Formula & Case & Theory & Remark & Result \\
\hline
amorphous Si3N4 with 4.3 NH2 and 4.3 NH per nm² & pyridine adsorbed, 1.16 nm² cell & r2SCAN+rVV10 & one patch of a glass that a learned potential made; the slab has a lower form & change in the surface-normal dipole moment per cell on adsorption, positive if its positive end is on the vacuum side 0.44 e Å; ZPE correction to the adsorption energy 0.05 eV; harmonic entropy change of adsorption, ΔS$_{ads}$(250 °C, 1 bar) -168 J/(mol K) \\
zinc at the Σ5 (310)[001] symmetric tilt grain boundary in bcc molybdenum & one segregated atom for every 0.78 nm² of boundary & PBEsol & the same calculation in r2SCAN missed its lab check & impurity segregation energy from substitutional solution in bulk molybdenum, energetically most favourable site (negative if bound) -0.30 eV \\